Simulation summary

We ran GGA-PBEsol on the band of the Ru-O stretch of O bonded to three Ru and Si (one mode per cell) at the reacting site after the step SiMe3(NMe2) → SiMe3* + NMe2* on p(2×2)-O on Ru(0001) at a quarter monolayer in hcp hollows (1.0 nm² cell) (remark: such values missed their lab check in r2SCAN+rVV10; the product may have lower forms) and found that its harmonic frequency ω is 336 cm^-1.
We ran r²SCAN+rVV10 on a loss peak (mostly the O-H stretch of OH bonded to Hf; the lower in wavenumber of 2 such) in the infrared difference spectrum (after less before, reacting groups only, field normal to the surface, 20 cm-1 line width) of the step Hf-O-H* + ZnEt2 → Hf-O-ZnEt* + C2H6 (earlier: HfCl4 binds at O-H and loses Cl as HCl, then H2O replaces the grafted group's Cl with OH, releasing HCl (three times)) on α-cristobalite SiO2(101) slab bearing 4.9 single silanols (≡Si-OH) per square nanometer of surface (1.6 nm² cell) (remark: such values missed their lab check in r2SCAN+rVV10; the product may have lower forms) and found that its harmonic frequency ω is 3803 cm^-1.
When Li on Ga's site next to Mn on Ga's site in wurtzite GaN (P63mc) (charge -1, Cs symmetry, local vibrational mode: the 3rd highest of 7, mostly of atoms other than the defect's Li, in a phonon gap) is calculated with HSE06 at r²SCAN's lattice (remark: its lab check passed, but had no case like this), the harmonic frequency ω is 490 cm^-1.
We ran GGA-PBEsol on the band of the N-H stretch of hydrogen-bonded NH2 bonded to Si (the lower in wavenumber of 2 such; one mode per cell) at the reacting site before the step N-Hf(NH2)(NMe2)2* + NH3 → N-Hf(NH2)2(NMe2)* + HNMe2 (earlier: Hf(NMe2)4 binds at N-H and loses NMe2 as HNMe2, then NH3 replaces the grafted group's NMe2 with NH2, releasing HNMe2) on β-Si3N4(0001) with 6.0 NH2 and 6.0 NH per nm² (1.5 nm² cell) (remark: such values missed their lab check in r2SCAN+rVV10) and found that its harmonic frequency ω is 3103 cm^-1.
When the band of the antisymmetric La-O stretch of O bonded to three La and Mo (mixed with the La-O stretch of O bonded to La and Mo; 2 modes per cell) at the reacting site after the step MoO2Cl2 → MoO2Cl* + Cl* on bare (0001) surface of hexagonal La2O3 (1.2 nm² cell) is calculated with GGA-PBEsol (remark: such values missed their lab check in r2SCAN+rVV10; the product may have lower forms; less sure, as it couples to atoms that were held), the intensity-weighted ⟨ν̃_harm⟩ is 483 cm^-1.
When the band of the torsion of CH3 bonded to three Mo (mixed with the rock of CH3 bonded to three Mo; one mode per cell) at the reacting site after the step AlMe3 → AlMe2* + Me* on clean Mo(110) (1.1 nm² cell) is calculated with GGA-PBEsol (remark: such values missed their lab check in r2SCAN+rVV10; the product may have lower forms), the harmonic frequency ω is 479 cm^-1.
When C on Ge's site next to interstitial H in diamond-cubic Ge (Fd-3m) (at the measured lattice, charge 0, C3v symmetry, local vibrational mode: the 3rd highest of 4, 2-fold degenerate) is calculated with GGA-PBEsol, the harmonic wavenumber for a supercell of 64 lattice sites with single-k-point sampling is 538 cm^-1.
We ran r²SCAN+rVV10 on the band of the rock of CH3 bonded to C (the 2nd highest in wavenumber of 3 such; one mode per cell) at the reacting site after the step O-AlMe(OiPr)* + H2O → O-Al(OH)(OiPr)* + CH4 (earlier: AlMe2(OiPr) monomer binds at O-H and loses Me as CH4) on InGaZnO4 (amorphous, surface OH: 6.9 nm⁻²) (1.2 nm² cell) (remark: such values missed their lab check in r2SCAN+rVV10; one small patch, and a learned potential made the glass; the product may have lower forms) and found that its harmonic frequency ω is 1129 cm^-1.
We ran GGA-PBEsol on the band of the Mo-Cl stretch of Cl bonded to two Co and Mo (one mode per cell) at the reacting site after the step MoCl5 → MoCl4* + Cl* on clean Co(0001) (0.8 nm² cell) (remark: such values missed their lab check in r2SCAN+rVV10; the product may have lower forms) and found that its harmonic frequency ω is 305 cm^-1.
When C_Al-Ga_Al in alpha-Al2O3 (charge +3, C1 symmetry, local vibrational mode: the 2nd highest of 3) is calculated with RPBE at r²SCAN's lattice (remark: its lab check passed, but had no case like this), the harmonic frequency ω is 1359 cm^-1.
When C_O-F_O in ferroelectric orthorhombic HfO2 (charge +1, at a 3-fold site of O, C1 symmetry, local vibrational mode: the only one, an asymmetric Hf-C-Hf stretch) is calculated with r²SCAN (remark: its lab check passed, but had no case like this; the structure may be metastable in r2SCAN; may lie within the host's longitudinal optical band), the harmonic frequency ω is 826 cm^-1, the harmonic wavenumber for a supercell of 96 lattice sites with single-k-point sampling is 830 cm^-1 and the harmonic wavenumber ν̃ with the defect's carbon-12 atom replaced by carbon-13 is 801 cm^-1.
We ran GGA-PBEsol on the band of the twist of CH2 bonded to two C (mixed with the bend of CH bonded to two C and Ru; wag of CH2 bonded to C and Ir; the lower in wavenumber of 2 such; one mode per cell) at the reacting site after the step Ru(EtCp)2 → C14H17Ru* + H* (Ru(EtCp)2 dissociates at a C-H bond of an ethyl's CH3) on bare Ir(111) (1.0 nm² cell) (remark: such values missed their lab check in r2SCAN+rVV10; the product may have lower forms) and found that its harmonic frequency ω is 1044 cm^-1.